BaSmCuS₃ in Cmcm; r2SCAN; elastic constant (C11): 121 GPa; elastic constant (C12): 37.7 GPa; elastic constant (C13): 23.8 GPa; elastic constant (C22): 81.7 GPa; elastic constant (C23): 33.0 GPa; elastic constant (C33): 116 GPa
NiCu in P3̄m1; r2SCAN; elastic constant (C11): 292 GPa; elastic constant (C12): 163 GPa; elastic constant (C13): 110 GPa; elastic constant (C33): 328 GPa; elastic constant (C44): 55.7 GPa; elastic constant (C14): -4.4 GPa
NbVFe in Amm2; r2SCAN; elastic constant (C11): 300 GPa; elastic constant (C12): 116 GPa; elastic constant (C13): 116 GPa; elastic constant (C22): 294 GPa; elastic constant (C23): 123 GPa; elastic constant (C33): 295 GPa
Ti₃NiIr₂GaAl₂ in Amm2; r2SCAN; elastic constant (C44): 91.4 GPa; elastic constant (C55): 108 GPa; elastic constant (C66): 108 GPa
Sr₂MnScO₆ in Fm3̄m; r2SCAN+U; elastic constant (C11): 324 GPa; elastic constant (C12): 82.0 GPa; elastic constant (C44): 81.1 GPa
Sn₃W(PO₄)₆ in R3; r2SCAN; elastic constant (C11): 122 GPa; elastic constant (C12): 16.6 GPa; elastic constant (C13): 42.3 GPa; elastic constant (C33): 79.9 GPa; elastic constant (C44): 44.5 GPa; elastic constant (C14): -7.6 GPa
Y2Si3 in Cmcm; r2SCAN; elastic constant (C11): 142 GPa; elastic constant (C12): 41.4 GPa; elastic constant (C13): 67.8 GPa; elastic constant (C22): 195 GPa; elastic constant (C23): 69.5 GPa; elastic constant (C33): 161 GPa
Ca₃Ni₆IrB₂ in R3̄m; r2SCAN; elastic constant (C11): 205 GPa; elastic constant (C12): 78.9 GPa; elastic constant (C13): 82.7 GPa; elastic constant (C33): 258 GPa; elastic constant (C44): 51.2 GPa; elastic constant (C14): 5.7 GPa